| compound | case | method | remark | result |
|---|---|---|---|---|
| PH₃ on GaAs(100)(2×2) terminated by As dimers carrying one H per dimer | coverage 0.78 × 10¹⁴ cm⁻², molecular state | r2SCAN+rVV10 | not checked against measurements | adsorption energy (negative if bound) -0.30 eV |
| monoclinic ZrO₂ (P21/c) alloyed with Sc and V at 9.38% and 9.38% of the metal sites, respectively | stress-free, Zr₂₆Sc₃V₃O₆₄ SQS supercell, one configuration | HSE06 on r2SCAN+rVV10 geometries | not checked against measurements | energy relative to the polar Pca21 phase -48.4 meV per formula unit |
| H-terminated GaN(0001) | reaction B(C2H5)3(g) + H* → B(C2H5)2* + C2H6(g) (exchange with a surface group; the molecule's C atom bonds to the surface group's H atom, and the rest of the molecule stays on the surface) at a surface Ga atom, θ_H = 0.75 ML, cell area 1.05 nm² | rev-vdW-DF2//r2SCAN+rVV10 | not checked against measurements; a lower path may exist | activation barrier (from the adsorbed state) 1.55 eV; transition-state energy (relative to the separated reactants) 0.98 eV; reverse barrier (from the adsorbed products) 1.11 eV; overall barrier (largest rise from any state to a later one, desorption included) 1.55 eV |
| W substituting for Al at the coincidence interface of Al-terminated θ-CuAl2(001) with Ti(0001) | substituting for Al 1.3 Å from the interface plane, one solute atom per 1.08 nm², matched at 3:15 surface cells, rotated by 15°, Ti strained by 0.1% and -3.6% | r2SCAN meta-GGA | not checked against measurements; an idealized interface, with no sites tried inside the Ti; the partner has distorted; the host has moments that may be an artifact; the interface was relaxed in a higher electronic state | segregation energy from a substitutional site in bulk CuAl2 (negative if bound) -0.86 eV |
| the reaction Ir(CH2CHCHCH2)(Cp)* → Ir(CH2CHCHCH2)* + (Cp)* on Ir(111) precovered with 7.4 O per nm² | 1.61 nm² cell | optB88-vdW//rev-vdW-DF2 | the same calculation in rev-vdW-DF2 missed its lab check on clean surfaces' barriers; DFT didn't follow the whole path | activation barrier from the adsorbed reactant 1.04 eV |
| hydroxylated wz-ZnO(0001) (5.6 μ-OH nm⁻²) | C atom (in C3H10NOSn; bonded to 3 H and Sn) of the adsorbed product of the step O-SnMe(NMe2)2* + H2O → O-SnMe(NMe2)(OH)* + HNMe2 (earlier: SnMe(NMe2)3 binds at O-H and loses NMe2 as HNMe2), θ = 0.92 nm⁻² | r2SCAN on r2SCAN+rVV10 geometries | the slab has an unscreened polarization field; the product may have lower forms | Bader charge of C (ground state) -0.41 e; Bader charge of C (with the core hole, counting its charge) -1.22 e; adsorbate's gain of Bader electrons with the core hole (which overstates the charge transfer) 0.26 |
| Ga₂O₃ with an amorphous structure | O atom (bonded to 3 Ga at 1.84 to 1.94 Å) (the 3rd highest in coupling of 3 such), sample 7, generated by quenching, no defect introduced | HSE06 on r2SCAN geometries | such values missed their lab check; a learned potential made the glass | quadrupole coupling C_Q of ¹⁷O 4.57 MHz |
| antiferrodistortive STO | Os atom occupying a Ti lattice site (Os_Ti), charge +2, spin 1, about C1 symmetry, nucleus: Sr with 12 O at 2.66 to 2.88 Å, 3.42 Å from the atom with the most spin, mean of 2 alike | HSE06 hybrid DFT | some of the distortion may be the host's own; the isotropic part lacks core polarization | principal ⁸⁷Sr hyperfine value (smallest in size) -0.37 MHz; principal ⁸⁷Sr hyperfine value (middle in size) -0.48 MHz; principal ⁸⁷Sr hyperfine value (largest in size) -0.79 MHz |
| Rh(cod)Cp adsorbed on Rh(211) precovered with 11.2 H per nm² | 1.78 nm² cell, cod: 1,5-cyclooctadiene | rev-vdW-DF2 | - | shortest bond from adsorbate Rh to surface Rh 2.66 Å; shortest bond from adsorbate C to surface Rh 2.18 Å; longest Rh-C bond length within the adsorbate 2.20 Å; longest C-C bond length within the adsorbate 1.55 Å |
| t-HfO₂:Nd (P42/nmc) with 6.25% Nd on the cation sublattice and 1.56% charge-compensating V_O on the O sublattice | Hf₃₀Nd₂O₆₃ SQS supercell, one configuration, matched to the polar phase's (111) plane at -2% biaxial strain, own lowest-energy orientation | DFT (PBEsol) | not checked against measurements; the tetragonal cell is distorted, and is tetragonal only on average | shortest edge of the pseudocubic cell 5.069 Å; middle edge of the pseudocubic cell 5.092 Å; longest edge of the pseudocubic cell 5.140 Å |
| a single Rh adatom at a B step (with a triangular microfacet) of Hf(0001) | - | transition-state theory on r2SCAN+rVV10 with PBEsol's prefactor | this method missed its lab check on barriers; the program warned about an electronic state; the slab's magnetism may be an artefact | rate per path of hopping on the terrace (25 °C) 1.3e+08 s⁻¹; rate per path of hopping on the terrace (100 °C) 9.8e+08 s⁻¹; rate per path of hopping on the terrace (250 °C) 9.8e+09 s⁻¹; rate per path of hopping on the terrace (400 °C) 3.5e+10 s⁻¹ |
| amorphous Ga-Zn oxide (Ga:Zn = 5:1) | Ga atom (bonded to 4 O; 3.58 Å from the defect) at an O vacancy holding one H (charge -1; as H on metal; the missing O was bonded to 3 Ga and 1 Zn; nearest metals Ga at 1.6 Å, Ga at 1.7 Å, Ga at 2.3 Å, Zn at 2.6 Å and Ga at 3.4 Å) | LAK on r2SCAN geometries | such values missed their lab check; a learned potential made the glass; metals trap two of the electrons | quadrupole coupling C_Q of ⁷¹Ga 20.7 MHz |